Computed values

[r²SCAN] CaPtAu2Ga4 (space group R-3m): free-carrier plasma frequency = 6.04 eV, rms electron group velocity at EF = 8.98 ×10⁵ m/s, ρλ = 12.8 ×10⁻¹⁶ Ω m², lowest plasma frequency ωp = 1.92 eV, maximum plasma energy ħω_p = 7.27 eV, resistivity–mean free path product along the best axis = 9.07 ×10⁻¹⁶ Ω m²
[r²SCAN] Tl3Mn2CrSe6 (space group C2/m): free-carrier plasma frequency = 2.29 eV, rms electron group velocity at EF = 3.53 ×10⁵ m/s, ρλ = 36.7 ×10⁻¹⁶ Ω m², lowest plasma frequency ωp = 1.81 eV, maximum plasma energy ħω_p = 2.85 eV, resistivity–mean free path product along the best axis = 25.3 ×10⁻¹⁶ Ω m²
[r²SCAN] Ag2P3O9 (space group P63/mcm): free-carrier plasma frequency = 0.80 eV, rms electron group velocity at EF = 1.31 ×10⁵ m/s, ρλ = 110 ×10⁻¹⁶ Ω m², lowest plasma frequency ωp = 0.56 eV, maximum plasma energy ħω_p = 1.13 eV, resistivity–mean free path product along the best axis = 57.6 ×10⁻¹⁶ Ω m²
[r²SCAN] Ta2Cu (space group I4/mcm): free-carrier plasma frequency = 3.57 eV, rms electron group velocity at EF = 3.56 ×10⁵ m/s, ρλ = 14.7 ×10⁻¹⁶ Ω m², lowest plasma frequency ωp = 3.49 eV, maximum plasma energy ħω_p = 3.71 eV, resistivity–mean free path product along the best axis = 13.6 ×10⁻¹⁶ Ω m²